Relaxed structures from a DFT study of interstitial O near the interface of amorphous HfO2 on amorphous Al2O3

They can include metastable forms and reference structures, such as a clean host or a free molecule. Learned potentials proposed many of the starting structures, and made any amorphous part.

A periodic cell (Al52Hf40O159), relaxed in r2SCAN:
251
Lattice="11 0 0 0 11 0 0 0 23.3476" pbc="T T T"
Al 3.324 7.242 0.002
O 0.76 4.568 0.14
Hf 0.049 6.593 0.258
Hf 1.22 9.557 0.341
Hf 4.726 2.334 0.447
O 9.653 3.126 0.531
O 3.789 5.553 0.529
O 2.472 0.161 0.616
O 7.081 7.266 0.642
Hf 8.186 1.854 0.809
Hf 4.505 10.047 0.987
O 1.751 7.653 1.146
Hf 8.042 8.962 1.101
O 10.018 8.227 1.17
O 4.41 7.918 1.325
O 8.604 10.991 1.472
O 1.043 1.97 1.588
O 7.489 4.993 1.586
O 6.312 9.869 1.822
O 5.093 3.807 1.948
Hf 5.372 5.874 1.854
O 4.432 1.201 2.019
O 10.193 5.64 2.011
Hf 0.097 3.76 2.128
O 0.89 9.877 2.363
O 7.072 1.791 2.609
Hf 2.35 0.772 2.748
O 3.464 9.989 2.714
O 1.657 4.424 3.04
Hf 2.887 8.051 3.071
Hf 10.657 8.371 3.151
O 8.431 9.057 3.182
Hf 8.459 5.271 3.313
O 3.905 6.331 3.312
Hf 7.373 10.919 3.386
O 9.563 3.483 3.524
O 6.613 6.478 3.5
Hf 5.295 2.665 3.652
O 1.171 7.205 3.677
O 3.484 1.866 4.138
O 9.418 6.975 4.183
O 7.102 3.988 4.342
O 1.242 0.903 4.434
O 8.968 0.579 4.487
O 4.511 4.263 4.595
Hf 2.602 5.193 4.589
Hf 7.458 7.944 4.74
O 6.357 9.767 4.748
Hf 8.397 2.53 5.045
O 3.186 8.519 4.982
O 10.764 9.177 4.986
O 6.452 1.567 5.133
Hf 10.767 0.126 5.482
O 1.908 3.542 5.567
Hf 5.713 5.568 5.646
O 7.739 6.075 5.785
O 5.743 7.596 5.86
O 1.308 6.07 6.032
Hf 4.623 9.29 6.02
O 4.168 0.273 6.07
Hf 2.624 1.651 6.086
O 10.036 5.084 6.12
Hf 10.503 7.187 6.085
O 10.288 2.105 6.189
O 8.582 8.61 6.233
O 3.802 5.877 6.463
O 1.414 0.03 6.822
O 8.089 3.177 6.912
O 4.337 2.821 6.99
Hf 0.622 4.134 7
Hf 5.645 1.242 7.171
O 0.897 8.216 7.313
O 9.894 10.638 7.413
O 7.717 0.825 7.494
O 6.262 5.008 7.527
Hf 8.409 5.112 7.492
Hf 2.536 6.961 7.638
Hf 7.913 9.838 7.584
O 5.868 10.119 7.688
O 1.595 2.437 7.827
O 3.686 8.7 7.84
O 9.588 6.916 7.866
Hf 9.411 1.805 8.08
O 10.059 3.811 8.425
O 1.485 5.341 8.391
Hf 0.641 9.944 8.352
Hf 4.867 4.028 8.62
O 3.854 0.785 8.656
O 5.987 2.351 8.922
O 4.109 5.899 9.299
O 10.991 0.828 9.368
O 8.382 9.24 9.374
Hf 4.273 9.927 9.415
O 8.359 5.477 9.549
Hf 2.206 1.658 9.599
O 3.165 3.518 9.677
O 2.115 10.337 9.747
O 2.208 7.312 9.926
Hf 9.422 7.328 9.866
O 10.977 8.688 9.913
O 8.839 2.177 9.993
O 5.787 8.444 10.016
Hf 2.167 5.234 10.279
O 5.851 10.938 10.419
Hf 9.565 4.047 10.52
O 0.765 3.795 10.563
O 5.604 3.978 10.792
Hf 5.606 1.888 10.875
Hf 4.53 7.127 10.864
O 10.512 6.046 11.015
Hf 7.239 9.595 11.067
O 3.716 1.506 11.234
O 3.629 8.949 11.233
Hf 10.193 0.83 11.286
Hf 1.513 8.875 11.334
O 8.362 7.855 11.497
O 1.283 1.445 11.584
O 8.249 0.256 11.774
O 3.195 5.94 12.004
O 6.123 6.475 12.037
O 10.151 2.68 12.115
O 8.232 4.423 12.062
Al 6.495 4.731 12.069
O 10.983 10.108 12.104
Al 0.859 3.167 12.224
Al 2.746 1.201 12.717
O 6.479 2.064 12.703
Al 10.727 6.262 12.774
O 1.102 7.437 12.832
Al 7.47 7.311 12.971
O 6.819 9.075 13.001
O 0.615 4.757 13.113
O 2.127 10.459 13.23
Al 8.127 1.309 13.331
O 2.231 2.896 13.368
O 4.272 0.621 13.61
O 9.048 6.324 13.578
Al 2.714 6.599 13.613
O 9.824 0.71 13.7
O 6.556 4.544 13.868
Al 0.339 10.652 13.876
Al 8.35 4.512 13.977
O 3.53 8.177 13.996
Al 5.634 1.522 14.193
O 8.627 2.783 14.311
Al 3.587 10.013 14.251
O 7.024 0.449 14.537
O 4.357 5.822 14.489
Al 1.511 4.072 14.673
O 6.733 7.272 14.736
Al 6.823 9.683 14.667
O 0.866 1.179 14.917
Al 10.22 2.088 14.925
Al 4.879 7.494 15.006
Al 5.359 4.559 15.144
O 1.937 5.82 15.064
O 10.819 9.605 15.206
O 5.165 9.478 15.297
O 5.226 2.737 15.443
O 10.834 3.777 15.357
O 8.216 9.146 15.621
O 8.408 5.16 15.802
O 3.123 10.864 15.764
Al 8.2 7.26 15.868
O 2.404 3.186 15.998
Al 2.192 1.345 16.061
O 9.974 7.027 16.205
O 9.668 1.191 16.347
Al 10.251 5.149 16.437
Al 9.304 10.392 16.358
Al 0.035 8.415 16.487
O 4.274 7.293 16.67
Al 2.306 6.24 16.79
O 5.826 4.817 16.905
Al 4.331 10.294 17.004
O 1.595 7.871 17.133
Al 5.523 2.364 17.228
Al 7.622 4.652 17.341
O 0.759 5.435 17.346
O 7.267 2.826 17.446
O 5.342 0.678 17.451
O 7.338 7.136 17.457
Al 8.564 1.647 17.607
O 10.32 9.641 17.627
O 8.019 10.982 17.62
O 2.523 1.558 17.789
Al 2.537 3.406 17.776
Al 5.596 7.598 17.789
O 9.606 4.356 17.945
O 3.206 5.155 17.9
O 5.486 9.303 17.996
O 2.864 10.038 18.115
O 4.37 3.128 18.502
Al 4.905 4.969 18.486
Al 2.083 8.613 18.66
Al 6.78 10.315 18.656
O 1.23 3.508 19.009
Al 0.191 5.026 19.028
O 7.624 5.142 19.069
Al 2.643 0.431 19.214
O 9.241 2.046 19.175
O 5.324 6.581 19.166
Al 7.994 7.011 19.25
Al 10.659 10.331 19.226
O 0.81 0.628 19.477
O 9.714 6.916 19.482
O 7.594 8.899 19.461
Al 8.822 3.86 19.584
O 0.681 8.979 19.68
O 1.122 6.265 19.944
O 3.074 7.924 19.904
O 6.727 0.46 20.095
Al 0.749 2.279 20.184
O 5.352 4.459 20.28
O 3.945 10.626 20.292
Al 3.963 3.247 20.423
O 9.446 10.754 20.403
Al 8.288 1.275 20.543
O 2.616 1.918 20.486
O 10.281 4.241 20.525
Al 10.986 7.549 20.46
O 7.827 3.039 20.818
Al 2.698 6.341 20.771
Al 5.742 6.122 20.984
O 7.273 7.022 20.985
O 2.973 4.556 21.122
Al 4.013 8.914 21.083
Al 5.297 0.329 21.247
Al 7.249 8.766 21.185
O 5.052 2.264 21.399
Al 6.394 3.507 21.63
O 5.671 9.407 21.555
O 2.555 1.035 21.696
O 4.34 7.004 21.691
O 0.39 2.466 21.916
O 0.024 8.076 22.158
Al 9.54 10.616 22.157
O 8.504 1.031 22.31
Al 10.367 3.92 22.375
O 6.419 5.12 22.39
O 1.962 6.406 22.413
O 8.364 9.32 22.448
O 9.439 5.567 22.711
O 3.125 9.027 22.711
Al 2.528 4.664 22.93
O 0.074 10.923 22.879
O 5.193 0.428 23.029
Al 1.517 1.612 23.137
O 6.647 2.748 23.273
O 2.893 2.968 23.326
Al 7.78 5.754 23.338

A periodic cell (Al52Hf40O159, charge +1, net moment 1 μB), relaxed in r2SCAN:
251
Lattice="11 0 0 0 11 0 0 0 23.3476" pbc="T T T"
Al 3.31 7.101 0.096
O 0.783 4.474 0.165
Hf 0.067 6.509 0.27
Hf 1.217 9.46 0.348
Hf 4.7 2.263 0.497
O 3.78 5.394 0.542
O 2.455 0.112 0.553
O 9.672 3.039 0.552
O 7.179 7.23 0.589
Hf 8.145 1.831 0.832
Hf 4.529 9.956 1.043
Hf 8.089 8.912 1.103
O 1.765 7.558 1.182
O 10.072 8.187 1.162
O 4.449 7.77 1.378
O 8.596 10.967 1.451
O 7.476 4.928 1.589
O 1.027 1.908 1.677
O 6.333 9.769 1.836
Hf 5.361 5.774 1.897
O 4.403 1.096 2.042
O 5.06 3.708 1.985
O 10.188 5.588 1.999
Hf 0.09 3.724 2.181
O 0.893 9.834 2.346
O 7.03 1.727 2.61
O 3.446 9.891 2.713
Hf 2.342 0.686 2.781
O 1.652 4.394 3.063
Hf 2.892 7.955 3.123
Hf 10.655 8.338 3.169
O 8.463 9.024 3.18
Hf 8.441 5.233 3.339
O 3.904 6.237 3.356
Hf 7.386 10.869 3.393
O 6.612 6.44 3.481
O 9.554 3.452 3.551
Hf 5.282 2.59 3.704
O 1.157 7.166 3.709
O 3.462 1.811 4.149
O 9.418 6.934 4.175
O 7.092 3.941 4.343
O 1.241 0.838 4.448
O 8.963 0.546 4.489
O 4.514 4.195 4.631
Hf 2.605 5.114 4.641
Hf 7.459 7.905 4.74
O 6.356 9.726 4.734
O 3.189 8.458 5.012
O 10.767 9.148 4.993
Hf 8.389 2.494 5.076
O 6.454 1.526 5.157
Hf 10.755 0.096 5.502
O 1.88 3.481 5.58
Hf 5.711 5.527 5.66
O 7.74 6.026 5.754
O 5.744 7.556 5.854
Hf 4.63 9.258 6.037
O 4.169 0.235 6.065
Hf 2.621 1.606 6.12
O 10.045 5.07 6.13
O 1.324 6.032 6.053
Hf 10.523 7.162 6.094
O 10.271 2.071 6.2
O 8.573 8.585 6.223
O 3.81 5.809 6.502
O 1.407 0.006 6.837
O 8.082 3.163 6.923
O 4.321 2.791 6.987
Hf 0.62 4.115 7.03
Hf 5.636 1.216 7.196
O 0.905 8.193 7.321
O 9.888 10.607 7.416
O 7.714 0.807 7.514
O 6.27 4.997 7.537
Hf 8.414 5.099 7.498
Hf 7.913 9.817 7.582
Hf 2.545 6.942 7.664
O 5.87 10.095 7.679
O 1.584 2.417 7.843
O 9.583 6.912 7.863
O 3.696 8.68 7.852
Hf 9.405 1.788 8.101
O 10.047 3.801 8.426
O 1.483 5.326 8.41
Hf 0.63 9.921 8.367
O 3.848 0.772 8.634
Hf 4.84 4.029 8.604
O 5.975 2.361 8.912
O 4.096 5.897 9.295
O 10.969 0.811 9.371
O 8.377 9.237 9.375
Hf 4.273 9.923 9.424
O 8.355 5.481 9.547
Hf 2.204 1.643 9.606
O 3.16 3.507 9.696
O 2.11 10.339 9.744
O 2.201 7.31 9.922
Hf 9.407 7.332 9.869
O 10.971 8.683 9.921
O 8.831 2.186 10.004
O 5.786 8.454 10.013
Hf 2.163 5.237 10.301
O 5.856 10.952 10.393
Hf 9.562 4.058 10.525
O 0.746 3.808 10.555
O 5.603 3.993 10.78
Hf 5.605 1.902 10.865
Hf 4.534 7.13 10.856
O 10.503 6.06 11.014
Hf 7.233 9.61 11.068
O 3.725 1.468 11.227
O 3.628 8.949 11.227
Hf 10.174 0.844 11.29
Hf 1.512 8.892 11.338
O 8.359 7.875 11.505
O 1.275 1.457 11.571
O 8.23 0.275 11.771
O 3.198 5.971 12.01
O 6.125 6.495 12.027
O 10.149 2.692 12.127
O 8.235 4.443 12.056
Al 6.499 4.752 12.052
O 10.971 10.123 12.097
Al 0.854 3.181 12.213
Al 2.733 1.227 12.702
O 6.466 2.091 12.693
Al 10.723 6.296 12.767
O 1.099 7.47 12.823
Al 7.458 7.335 12.977
O 6.795 9.099 13.001
O 0.619 4.792 13.089
O 2.125 10.47 13.208
Al 8.113 1.337 13.327
O 2.253 2.949 13.31
O 9.049 6.351 13.577
Al 2.724 6.659 13.608
O 4.218 0.684 13.677
O 9.795 0.715 13.699
O 6.561 4.598 13.853
Al 0.331 10.674 13.85
Al 8.352 4.549 13.966
O 3.533 8.23 14.003
Al 5.62 1.57 14.186
O 8.625 2.818 14.301
Al 3.562 10.043 14.272
O 7.005 0.491 14.532
O 4.35 5.894 14.493
Al 1.522 4.157 14.623
O 6.732 7.303 14.747
Al 6.817 9.728 14.663
O 0.872 1.242 14.801
Al 10.219 2.13 14.893
Al 4.884 7.556 15.017
Al 5.355 4.625 15.115
O 1.922 5.916 15.051
O 10.845 9.655 15.221
O 10.853 3.82 15.344
O 5.169 9.521 15.323
O 5.216 2.817 15.387
O 8.226 9.179 15.585
O 8.429 5.203 15.797
O 3.049 10.826 15.802
Al 2.226 1.425 15.893
O 2.47 3.288 15.884
Al 8.21 7.305 15.861
O 9.981 7.091 16.206
O 9.666 1.213 16.312
Al 9.336 10.413 16.307
Al 10.264 5.2 16.411
Al 0.067 8.461 16.51
O 4.278 7.376 16.689
Al 2.326 6.351 16.779
O 5.837 4.898 16.873
Al 4.338 10.343 17.025
Al 5.504 2.421 17.146
O 1.647 7.998 17.203
O 5.295 0.755 17.34
O 7.25 2.865 17.34
Al 7.618 4.672 17.307
O 0.757 5.574 17.309
Al 8.501 1.648 17.526
O 7.358 7.174 17.473
O 2.366 1.661 17.599
O 10.302 9.669 17.629
O 8.007 10.972 17.579
Al 2.513 3.491 17.68
Al 5.609 7.628 17.812
O 3.206 5.227 17.857
O 9.649 4.409 17.95
O 5.507 9.348 18.07
O 2.96 10.184 18.306
O 4.362 3.175 18.388
Al 4.89 4.986 18.437
Al 6.898 10.241 18.692
Al 2.132 8.724 18.754
O 1.216 3.648 18.903
Al 2.313 0.669 19.021
Al 0.164 5.146 18.969
O 9.095 2.053 19.105
O 7.646 5.124 19.052
O 5.32 6.576 19.173
Al 8.06 6.967 19.23
Al 10.592 10.402 19.21
O 0.574 0.847 19.362
O 9.793 6.813 19.505
O 7.739 8.864 19.478
Al 8.842 3.828 19.563
O 0.657 9.066 19.699
O 1.149 6.284 19.963
O 3.074 7.948 20.004
O 6.738 0.42 20.092
O 2.619 2.045 20.167
Al 0.743 2.499 20.174
O 5.371 4.4 20.246
Al 3.975 3.182 20.337
O 9.427 10.789 20.439
Al 8.285 1.291 20.534
O 10.373 4.036 20.526
Al 0.038 7.583 20.471
Al 2.711 6.283 20.789
O 3.899 10.532 20.767
O 2.584 10.993 20.843
O 7.859 3.054 20.863
O 7.315 6.973 20.949
Al 5.793 6.051 20.953
O 3.002 4.5 21.11
Al 7.347 8.701 21.192
Al 4.105 8.691 21.264
Al 5.458 0.311 21.366
O 5.051 2.176 21.365
O 5.75 9.361 21.489
Al 6.379 3.463 21.628
O 4.389 6.909 21.728
O 0.486 2.363 21.951
O 0.109 8.058 22.185
Al 9.54 10.655 22.191
O 8.448 1.023 22.321
Al 10.394 3.815 22.411
O 6.447 5.079 22.37
O 1.98 6.312 22.437
O 8.431 9.295 22.451
O 9.474 5.477 22.692
O 3.194 8.902 22.834
Al 2.53 4.52 22.899
O 0.093 10.928 22.924
O 5.266 0.365 23.111
O 2.857 2.751 23.206
Al 1.378 1.492 23.284
O 6.596 2.714 23.279
Al 7.807 5.68 23.339

A periodic cell (Al52Hf40O159, charge +1, net moment 1 μB), relaxed in r2SCAN:
251
Lattice="11 0 0 0 11 0 0 0 23.3476" pbc="T T T"
Al 7.807 5.697 0.003
Al 3.307 7.088 0.118
O 0.788 4.472 0.171
Hf 0.065 6.506 0.27
Hf 1.206 9.457 0.35
O 2.455 0.103 0.543
Hf 4.757 2.291 0.51
O 9.694 3.034 0.541
O 3.795 5.391 0.551
O 7.132 7.225 0.625
Hf 8.16 1.831 0.823
Hf 8.067 8.913 1.101
Hf 4.536 9.975 1.058
O 1.745 7.548 1.201
O 10.041 8.184 1.151
O 4.446 7.766 1.406
O 8.581 10.953 1.442
O 7.487 4.946 1.601
O 1.034 1.908 1.682
Hf 5.382 5.805 1.906
O 6.317 9.738 1.889
O 4.394 1.092 2.026
O 5.081 3.717 1.995
O 10.201 5.594 2.009
Hf 0.097 3.728 2.179
O 0.879 9.837 2.34
O 7.029 1.722 2.602
O 3.44 9.894 2.717
Hf 2.353 0.695 2.783
O 1.66 4.394 3.064
Hf 2.892 7.956 3.136
Hf 10.652 8.337 3.156
O 8.468 9.025 3.182
Hf 8.451 5.234 3.351
O 3.909 6.24 3.37
Hf 7.392 10.87 3.398
O 9.559 3.45 3.546
O 6.613 6.439 3.503
Hf 5.299 2.598 3.712
O 1.154 7.175 3.731
O 3.478 1.814 4.148
O 9.422 6.938 4.176
O 7.103 3.939 4.347
O 8.977 0.55 4.483
O 1.256 0.841 4.45
O 4.526 4.197 4.639
Hf 2.616 5.109 4.641
Hf 7.474 7.91 4.748
O 6.385 9.736 4.768
O 3.204 8.462 5.02
O 10.768 9.151 4.981
Hf 8.405 2.494 5.077
O 6.469 1.526 5.156
Hf 10.766 0.096 5.497
O 1.889 3.477 5.58
Hf 5.723 5.534 5.66
O 7.753 6.024 5.754
O 5.758 7.561 5.866
Hf 4.644 9.261 6.047
O 4.183 0.238 6.065
Hf 2.632 1.605 6.118
O 10.058 5.064 6.117
O 1.34 6.027 6.057
Hf 10.544 7.16 6.082
O 10.282 2.071 6.198
O 8.594 8.575 6.232
O 3.825 5.804 6.513
O 1.418 0.006 6.835
O 8.095 3.164 6.923
O 4.331 2.793 6.984
Hf 0.631 4.117 7.028
Hf 5.647 1.22 7.196
O 0.92 8.197 7.312
O 9.898 10.609 7.41
O 7.725 0.811 7.513
O 6.285 4.999 7.537
Hf 8.429 5.1 7.494
Hf 7.922 9.821 7.573
Hf 2.557 6.943 7.666
O 5.879 10.101 7.689
O 1.595 2.417 7.842
O 9.613 6.9 7.858
O 3.708 8.681 7.858
Hf 9.416 1.791 8.099
O 10.059 3.804 8.425
O 1.496 5.326 8.41
Hf 0.639 9.922 8.362
O 3.859 0.777 8.633
Hf 4.847 4.038 8.596
O 5.985 2.37 8.909
O 4.106 5.902 9.296
O 10.977 0.813 9.367
O 8.386 9.236 9.363
Hf 4.286 9.928 9.425
O 8.364 5.485 9.544
Hf 2.215 1.644 9.602
O 3.171 3.508 9.697
O 2.119 10.342 9.741
O 2.207 7.312 9.919
Hf 9.418 7.334 9.86
O 10.979 8.686 9.915
O 8.843 2.191 10.004
O 5.798 8.458 10.015
Hf 2.173 5.238 10.3
O 5.868 10.959 10.393
Hf 9.568 4.066 10.526
O 0.751 3.815 10.553
O 5.609 3.998 10.783
Hf 5.611 1.91 10.857
Hf 4.546 7.132 10.857
O 10.508 6.066 11.013
Hf 7.248 9.615 11.06
O 3.734 1.464 11.223
O 3.638 8.951 11.224
Hf 10.183 0.851 11.284
Hf 1.522 8.895 11.33
O 8.37 7.879 11.497
O 1.283 1.464 11.566
O 8.243 0.279 11.767
O 3.205 5.977 12.007
O 6.134 6.497 12.031
O 10.158 2.698 12.13
O 8.242 4.449 12.061
Al 6.504 4.751 12.059
O 10.981 10.129 12.09
Al 0.862 3.189 12.209
Al 2.737 1.234 12.694
O 6.476 2.094 12.686
Al 10.727 6.306 12.765
O 1.106 7.477 12.819
Al 7.472 7.341 12.968
O 6.809 9.104 12.992
O 0.627 4.803 13.084
O 2.138 10.469 13.2
Al 8.125 1.339 13.324
O 2.269 2.964 13.297
O 9.054 6.361 13.576
Al 2.727 6.666 13.601
O 4.216 0.702 13.682
O 9.801 0.717 13.7
Al 0.338 10.677 13.84
O 6.564 4.589 13.861
Al 8.357 4.553 13.975
O 3.55 8.23 13.99
Al 5.633 1.573 14.176
O 8.634 2.821 14.301
Al 3.574 10.044 14.26
O 7.012 0.491 14.524
O 4.357 5.881 14.486
Al 1.531 4.177 14.615
O 6.74 7.317 14.74
Al 6.831 9.726 14.656
O 0.893 1.257 14.761
Al 10.235 2.141 14.882
O 1.926 5.933 15.048
Al 4.892 7.542 15.001
Al 5.357 4.612 15.126
O 10.856 9.669 15.218
O 10.865 3.832 15.342
O 5.177 9.534 15.31
O 5.237 2.792 15.409
O 8.238 9.19 15.589
Al 2.256 1.452 15.834
O 8.439 5.213 15.799
O 3.07 10.835 15.8
O 2.498 3.315 15.862
Al 8.221 7.313 15.856
O 9.993 7.101 16.197
O 9.708 1.232 16.313
Al 9.344 10.434 16.312
Al 10.275 5.217 16.413
Al 0.071 8.473 16.504
O 4.271 7.368 16.668
Al 2.34 6.357 16.778
O 5.846 4.911 16.871
Al 4.364 10.336 16.995
Al 5.542 2.405 17.166
O 1.658 8.014 17.181
Al 7.625 4.71 17.324
O 0.769 5.58 17.316
O 5.347 0.726 17.421
O 7.277 2.886 17.356
O 2.366 1.668 17.536
Al 8.549 1.684 17.527
O 7.36 7.17 17.459
O 8.017 0.017 17.561
O 10.315 9.684 17.627
Al 2.526 3.493 17.67
Al 5.609 7.619 17.788
O 3.208 5.226 17.869
O 9.65 4.434 17.956
O 5.495 9.335 18.023
O 3.004 10.182 18.334
O 4.385 3.169 18.364
Al 4.896 4.979 18.439
Al 6.831 10.327 18.63
Al 2.133 8.713 18.74
Al 2.356 0.696 18.944
O 1.212 3.613 18.887
Al 0.182 5.087 18.966
O 9.14 2.067 19.111
O 7.648 5.152 19.075
O 5.331 6.578 19.152
Al 8.021 7.026 19.239
Al 10.613 10.381 19.223
O 0.652 0.783 19.401
O 7.659 8.936 19.434
O 9.732 6.913 19.523
Al 8.851 3.851 19.575
O 0.672 9.039 19.692
O 3.054 7.838 19.937
O 1.086 6.241 19.997
O 6.731 0.463 20.098
O 2.697 1.976 20.113
Al 0.878 2.45 20.184
O 5.343 4.413 20.242
Al 3.975 3.156 20.346
O 9.433 10.782 20.433
Al 8.307 1.306 20.521
O 10.368 4.072 20.538
Al 0.012 7.58 20.476
O 7.856 3.061 20.843
Al 2.665 6.225 20.782
Al 5.776 6.073 20.934
O 7.244 7.067 20.943
O 3.004 10.25 20.856
O 2.968 4.457 21.121
Al 7.226 8.798 21.13
Al 3.989 8.64 21.237
O 5.57 9.464 21.334
O 3.628 0.268 21.435
Al 5.502 0.366 21.427
O 5.09 2.239 21.442
Al 6.405 3.503 21.635
O 4.367 6.902 21.724
O 0.541 2.371 21.945
O 0.108 8.066 22.193
Al 9.517 10.639 22.188
O 8.471 1.046 22.308
O 6.469 5.121 22.344
Al 10.411 3.818 22.394
O 1.981 6.306 22.448
O 8.303 9.344 22.433
O 9.471 5.489 22.706
Al 2.541 4.509 22.921
O 3.204 8.871 22.888
O 0.08 10.912 22.914
O 5.461 0.378 23.193
O 2.89 2.752 23.248
Al 1.412 1.512 23.297
O 6.652 2.786 23.3
